Computed values

Compound  System  Theory  Remark  Result
pristine (001) facet of m-ZrO2  surface O atom (bonded to 2 Zr, and to Mo of the adsorbate; 0.4 Å above the adsorbate-free surface's top heavy atom; one of 2 alike) beside reacted MoO2Cl2 (split into ClMoO2 (on O and Zr) and Cl (on Zr)), surface coverage 0.93 nm⁻²  r2SCAN ΔSCF on r2SCAN+rVV10 geometries  its lab check passed, but had no case like this; the surface is metastable, as it has a lower form; other products may be lower  core-level O 1s binding energy (from the vacuum level of the adsorbate-free surface, calibrated to one measured line) 535.94 eV; core-level O 1s binding-energy shift (relative to the substrate's own line) 0.26 eV; initial-state part of the O 1s shift (relative to the substrate's own line) 0.33 eV; final-state (screening) part of the O 1s shift (relative to the substrate's own line) -0.07 eV
non-crystalline SiO2 bearing 4.1 fluorine atoms per nm²  etch step (*O)2SiF2 + H2O(g) → (*O)SiF2(OH) + *OH (H2O breaking the Si-O back bond; once the site has reacted with 1 HF), at the Si atom initially bonded to two F (1.56, 1.57 Å) and two O (1.60, 1.60 Å), 1.60 Å bond cleaved, 1.45 nm² surface cell  HSE06-D3(BJ)//r2SCAN+rVV10 with a CCSD(T) cluster correction  not checked against measurements; one patch of a glass that a learned potential made; one site of one small amorphous model; the surface is metastable, as it has a lower form  adsorption energy before reaction (negative if bound) -0.40 eV; reaction energy (from the separated reactants to the product) -0.30 eV